| compound | symmetry | case | functional | remark | result |
|---|---|---|---|---|---|
| orthorhombic N5 Ta3 | Cmcm | point defect Sn_{Ta}, 8f site, CN = 6 (N), mean bond length 2.09 Å, with elemental-phase reservoirs | DFT-HSE06 | a hybrid suits this metal reservoir poorly; not checked against measurements | E_form (E_F at midgap) 5.40 eV; preferred defect charge q with the electron chemical potential at mid-gap -1 e; energy of formation for net charge +3 with the electron chemical potential at the VBM 3.96 eV; energy of formation for net charge -1 with the electron chemical potential at the VBM 6.54 eV |
| α-TeO2 | P41212 | Zn on Te's site, with the pure elements as reservoirs | DFT-HSE06 | not checked against measurements | E_form (E_F at midgap) -0.56 eV; preferred defect charge q with the electron chemical potential at mid-gap -2 e; energy of formation for net charge 0 with the electron chemical potential at the VBM 1.45 eV; energy of formation for net charge -2 with the electron chemical potential at the VBM 3.65 eV |
| alpha-quartz GeO2 | - | point defect Fe_{Ge}, chemical potentials referenced to the elemental phases | r2SCAN with HSE06 band edges | not checked against measurements | E_form (E_F at midgap) 2.26 eV; preferred defect charge q with the electron chemical potential at mid-gap 0.00 e |
| ZnInGaO4 | R3m | Rh on In's site, with the pure elements as reservoirs | DFT-HSE06 | a hybrid suits this metal reservoir poorly; not checked against measurements | E_form (E_F at midgap) 1.87 eV; preferred defect charge q with the electron chemical potential at mid-gap 0.00 e; energy of formation for net charge +2 with the electron chemical potential at the VBM 0.59 eV; energy of formation for net charge +1 with the electron chemical potential at the VBM 0.72 eV; energy of formation for net charge 0 with the electron chemical potential at the VBM 1.87 eV |
| monoclinic HfO2 | P21/c | point defect Y_{Hf}, chemical potentials referenced to the elemental phases | rev-vdW-DF2 with HSE06 band edges | not checked against measurements | E_form (E_F at midgap) 0.71 eV; preferred defect charge q with the electron chemical potential at mid-gap -1 e |
| A-type La2O3 | - | point defect Au_{i}, chemical potentials referenced to the elemental phases | rev-vdW-DF2 with HSE06 band edges | a lower state may be missing; not checked against measurements | E_form (E_F at midgap) 4.37 eV; preferred defect charge q with the electron chemical potential at mid-gap 1 e |
| zinc-blende GeSi | F-43m | interstitial Al, with the pure elements as reservoirs | rev-vdW-DF2 with HSE06 band edges | a lower state may be missing; not checked against measurements | E_form (E_F at midgap) 2.70 eV; preferred defect charge q with the electron chemical potential at mid-gap 1 e |
| ferroelectric orthorhombic ZrO2 | - | point defect Sn_{Zr}, chemical potentials referenced to the elemental phases | rev-vdW-DF2 with HSE06 band edges | not checked against measurements | E_form (E_F at midgap) 5.92 eV; preferred defect charge q with the electron chemical potential at mid-gap 0.00 e |